First-principles data

## RuCp2 adsorbed on amorphous HfO2 with 6.7 F per nm², adsorbed as the whole molecule, 0.84 per square nanometre
r²SCAN+rVV10 results
remark: one small patch, and a learned potential made the glass; the surface is metastable, as it has a lower form
shortest bond length between an Ru atom of the adsorbate and an Hf atom of the surface: 3.57 Å
largest Δd(Ru-C) on adsorption: 0.033 Å